Computed values

zinc-blende CuCl in F-43m, -1% uniaxial strain along [001]
functional: MACE-MPA-0 (machine-learned potential)
lowest q = 0 optical phonon frequency ν$_{opt}$ (minus sign if imaginary): 142.1 cm⁻¹

cubic PbZrBa$_2$O$_6$ in Fm$\bar{3}$m, #225
functional: MACE-MPA-0 (machine-learned potential)
lowest q = 0 optical phonon frequency ν$_{opt}$ (minus sign if imaginary): -110.4 cm⁻¹

WTiSi2 in Pm
functional: PET-MAD-S 1.6 (machine-learned potential)
remark: doubtful: it relaxed to a cell whose proportions differ from the given one's by over 8%
lowest q = 0 optical phonon frequency ν$_{opt}$ (minus sign if imaginary): 86.45 cm⁻¹

orthorhombic Mo$_2$WSi$_6$ in C222, #21, uniaxially strained by +2% along [100]
functional: DFT (PBEsol)
lowest q = 0 optical phonon frequency ν$_{opt}$ (minus sign if imaginary): 169.3 cm⁻¹

tetragonal ScPO$_4$ in I$\bar{4}$, #82
functional: revPBE+D3(BJ)-ATM
lowest q = 0 optical phonon frequency ν$_{opt}$ (minus sign if imaginary): 81.11 cm⁻¹

tetragonal Al$_2$Ru in I4/mmm, #139, uniaxially strained by -1.5% along [100]
functional: MACE-MPA-0 (machine-learned potential)
lowest q = 0 optical phonon frequency ν$_{opt}$ (minus sign if imaginary): 231.1 cm⁻¹

In2Ga2As3Sb in Cm
functional: DFT-LDA
lowest q = 0 optical phonon frequency ν$_{opt}$ (minus sign if imaginary): 36.09 cm⁻¹

cubic BiAg$_3$ in Pm$\bar{3}$m, #221
functional: optB88-vdW
remark: doubtful: differences from other cells or methods may come from unequal k-meshes, smearings or other settings
lowest q = 0 optical phonon frequency ν$_{opt}$ (minus sign if imaginary): 62.95 cm⁻¹

orthorhombic SiO$_2$ in Imma, #74, biaxially strained by -0.8% in the (100) plane
functional: CHGNet 0.3.0 (machine-learned potential)
lowest q = 0 optical phonon frequency ν$_{opt}$ (minus sign if imaginary): 17.34 cm⁻¹

monoclinic MoWS$_2$Se$_2$ in Pm, #6, -4.5% biaxial strain in (001), no Poisson relaxation
functional: PBE+D3(BJ)
lowest q = 0 optical phonon frequency ν$_{opt}$ (minus sign if imaginary): 138.5 cm⁻¹

Mo2Cu in P-3m1
functional: MACE-MPA-0 (machine-learned potential)
lowest q = 0 optical phonon frequency ν$_{opt}$ (minus sign if imaginary): -54.72 cm⁻¹

orthorhombic AuCsTe in Pmma, #51, biaxially strained by -2.4% in the (001) plane
functional: DFT (PBEsol)
lowest q = 0 optical phonon frequency ν$_{opt}$ (minus sign if imaginary): 37.33 cm⁻¹

graphite (C) in P63/mmc, +3% biaxial strain in the (0001) plane, other dimensions held
functional: rVV10
remark: doubtful
lowest q = 0 optical phonon frequency ν$_{opt}$ (minus sign if imaginary): 36.35 cm⁻¹

rhombohedral MoSTe in R3m, #160, biaxially strained by -1.6% in the (0001) plane
functional: r2SCAN+D3(BJ)
lowest q = 0 optical phonon frequency ν$_{opt}$ (minus sign if imaginary): 165.3 cm⁻¹

hexagonal MoP in P6$_3$/mmc, #194
functional: DFT-LDA
lowest q = 0 optical phonon frequency ν$_{opt}$ (minus sign if imaginary): 182.7 cm⁻¹

orthorhombic Ge$_4$SSe$_2$Te in Pmmm, #47
functional: PET-OMat-S (machine-learned potential)
lowest q = 0 optical phonon frequency ν$_{opt}$ (minus sign if imaginary): -134.9 cm⁻¹

orthorhombic Mg$_4$CdSSe$_4$ in Imm2, #44
functional: r2SCAN+D3(BJ)
lowest q = 0 optical phonon frequency ν$_{opt}$ (minus sign if imaginary): 44.36 cm⁻¹
average high-frequency dielectric constant: 4.476
orientationally averaged refractive index in the long-wavelength limit: 2.116

rhombohedral GaN in R$\bar{3}$m, #166
functional: DFT (PBEsol)
lowest q = 0 optical phonon frequency ν$_{opt}$ (minus sign if imaginary): 106.6 cm⁻¹

PbZnSeTe in R3m
functional: MACE-MPA-0 (machine-learned potential)
lowest q = 0 optical phonon frequency ν$_{opt}$ (minus sign if imaginary): 17.81 cm⁻¹

trigonal GaInSb$_2$ in P3m1, #156
functional: DFT-LDA
lowest q = 0 optical phonon frequency ν$_{opt}$ (minus sign if imaginary): 31.73 cm⁻¹

trigonal ZnCdS$_2$ in P3m1, #156
functional: DFT (PBEsol)
lowest q = 0 optical phonon frequency ν$_{opt}$ (minus sign if imaginary): 49.16 cm⁻¹

2H-InAgO$_2$ in P6$_3$/mmc, #194
functional: DFT (PBE)
lowest q = 0 optical phonon frequency ν$_{opt}$ (minus sign if imaginary): 28.34 cm⁻¹

CaSrHf2O6 in P4/mmm
functional: MACE-MPA-0+D3(BJ) (machine-learned potential)
lowest q = 0 optical phonon frequency ν$_{opt}$ (minus sign if imaginary): -134.2 cm⁻¹

PbCaTi2O6 in I-42m
functional: MACE-MPA-0 (machine-learned potential)
lowest q = 0 optical phonon frequency ν$_{opt}$ (minus sign if imaginary): -132.9 cm⁻¹